First-principles data

At the r2SCAN ΔSCF on r2SCAN+rVV10 geometries level, a surface O atom (bonded to H and 2 La, and to Al of the adsorbate; donating an H bond to O; 0.1 Å above the adsorbate-free surface's top heavy atom) beside the adsorbed product of the step O-AlMe(OiPr)* + H2O → O-Al(OH)(OiPr)* + CH4 (earlier: AlMe2(OiPr) monomer binds at O-H and loses Me as CH4) on hydroxylated hexagonal La2O3(0001), with 10.0 OH per nm² (coverage 0.83 per nm²) (remark: its lab check passed, but had no case like this; one of several forms of this termination; the surface is metastable, as it has a lower form; the substrate's O line converged slowly; the product may have lower forms) shows an O 1s initial-state shift vs. the substrate line of 1.64 eV.
According to r2SCAN ΔSCF on r2SCAN+rVV10 geometries, an O atom (in HO2; bonded to H and O, and to Zn of the surface; donating an H bond to O) of the adsorbed product of the step OH* + H2O2 → OOH* + H2O on hydroxylated w-ZnO(0001) with a bridging OH coverage of 5.6 nm⁻² (coverage 0.92 per nm²) (remark: not checked against measurements; the slab has an unscreened polarization field; the product may have lower forms) has an initial-state contribution to the O 1s core-level shift relative to O bonded to H and O in gaseous H2O2 of -2.10 eV.